First-principles data

InGaZnO4 (amorphous, low density, 4.75 g/cm³), O atom (bonded to 1 In and 2 Zn; 2.92 Å from the defect) at an O vacancy (charge 0; the missing O was bonded to 2 Ga and 1 Zn; nearest metals Zn at 1.3 Å, Ga at 1.6 Å, Ga at 1.7 Å, Ga at 3.5 Å and In at 3.8 Å) by r²SCAN (remark: not checked against measurements; a learned potential made the glass; with the core hole its sign may differ) → initial-state O 1s core-level shift (CLS) from the mean O binding energy in the defect-free film -0.23 eV, initial-state chemical shift of the O 1s XPS binding energy from the same atom's defect-free value 0.04 eV
amorphous In-Zn mixed oxide with a molar In-to-Zn ratio of 1:5, O atom (bonded to 1 In and 3 Zn; 3.60 Å from the defect) at interstitial H (charge +1; as a hydroxyl; nearest metals Zn at 2.4 Å, In at 2.8 Å, Zn at 2.8 Å, Zn at 2.8 Å and In at 2.9 Å) by r²SCAN (remark: not checked against measurements; a learned potential made the glass; includes a lasting rearrangement of the glass; without the cell's charged background, about 0.2 eV higher per unit of positive charge; with the core hole its sign may differ) → initial-state O 1s core-level shift (CLS) from the mean O binding energy in the defect-free film -0.04 eV, initial-state chemical shift of the O 1s XPS binding energy from the same atom's defect-free value -0.12 eV
amorphous 2:1:3 indium-gallium-zinc oxide, O atom (bonded to 1 Ga and 2 Zn; to 1 Ga and 3 Zn without the defect; 1.47 Å from the defect) at interstitial H (charge +1; as a hydroxyl; nearest metals Zn at 2.3 Å, Zn at 2.3 Å, Zn at 2.7 Å, Zn at 2.7 Å and Ga at 2.8 Å) by r²SCAN (remark: not checked against measurements; a learned potential made the glass; without the cell's charged background, about 0.2 eV higher per unit of positive charge; with the core hole its sign may differ) → initial-state O 1s core-level shift (CLS) from the mean O binding energy in the defect-free film -0.11 eV, initial-state chemical shift of the O 1s XPS binding energy from the same atom's defect-free value -0.16 eV
amorphous In-Ga-Zn oxide (In:Ga:Zn = 1:1:2), O atom (bonded to 2 In and 1 Zn; 3.61 Å from the defect) at an O vacancy (charge +2; the missing O was bonded to 1 Ga and 2 Zn; nearest metals Zn at 1.9 Å, Zn at 2.1 Å, Ga at 2.6 Å, Ga at 3.1 Å and Zn at 3.2 Å) by r²SCAN (remark: not checked against measurements; a learned potential made the glass; without the cell's charged background, about 0.2 eV higher per unit of positive charge; with the core hole its sign may differ) → initial-state O 1s core-level shift (CLS) from the mean O binding energy in the defect-free film -0.50 eV, initial-state chemical shift of the O 1s XPS binding energy from the same atom's defect-free value -0.04 eV
amorphous In-Ga-Zn oxide (In:Ga:Zn = 4:1:1), O atom (bonded to 4 In; 2.49 Å from the defect) at an O vacancy (charge 0; the missing O was bonded to 4 In; nearest metals In at 1.7 Å, In at 1.9 Å, In at 2.4 Å, In at 2.7 Å and In at 3.5 Å) by r²SCAN (remark: not checked against measurements; a learned potential made the glass; with the core hole its sign may differ) → initial-state O 1s core-level shift (CLS) from the mean O binding energy in the defect-free film 0.04 eV, initial-state chemical shift of the O 1s XPS binding energy from the same atom's defect-free value 0.21 eV
amorphous Ga-Zn oxide (Ga:Zn = 2:1), O atom (bonded to 2 Ga and 2 Zn; 3.77 Å from the defect) at interstitial H (charge +1; as a hydroxyl; nearest metals Ga at 2.4 Å, Zn at 2.5 Å, Zn at 2.5 Å, Ga at 2.7 Å and Ga at 2.8 Å) by r²SCAN (remark: not checked against measurements; a learned potential made the glass; without the cell's charged background, about 0.2 eV higher per unit of positive charge; with the core hole its sign may differ) → initial-state O 1s core-level shift (CLS) from the mean O binding energy in the defect-free film 0.22 eV, initial-state chemical shift of the O 1s XPS binding energy from the same atom's defect-free value 0.06 eV
amorphous 1:3:6 indium-gallium-zinc oxide, O atom (bonded to 1 Ga and 2 Zn; 2.89 Å from the defect) at an O vacancy holding one H (charge -1; as H on metal; the missing O was bonded to 1 Ga and 3 Zn; nearest metals Ga at 1.8 Å, Zn at 1.9 Å, Zn at 2.2 Å, Zn at 2.6 Å and Zn at 3.3 Å) by r²SCAN (remark: not checked against measurements; a learned potential made the glass; metals trap two of the electrons, and in HSE06 such forms are almost never as stable as charge +1; without the cell's charged background, about 0.2 eV higher per unit of positive charge; with the core hole its sign may differ) → initial-state O 1s core-level shift (CLS) from the mean O binding energy in the defect-free film -0.18 eV, initial-state chemical shift of the O 1s XPS binding energy from the same atom's defect-free value 0.13 eV
amorphous In-Zn mixed oxide with a molar In-to-Zn ratio of 1:1, O atom (bonded to 2 In and 2 Zn; 3.95 Å from the defect) at an O vacancy holding two H (charge +2; as one H on metal and a hydroxyl; the missing O was bonded to 2 In and 1 Zn; nearest metals Zn at 1.9 Å, In at 2.0 Å, In at 2.3 Å, In at 3.2 Å and In at 3.4 Å) by r²SCAN (remark: not checked against measurements; a learned potential made the glass; without the cell's charged background, about 0.2 eV higher per unit of positive charge; with the core hole its sign may differ) → initial-state O 1s core-level shift (CLS) from the mean O binding energy in the defect-free film -0.18 eV, initial-state chemical shift of the O 1s XPS binding energy from the same atom's defect-free value 0.05 eV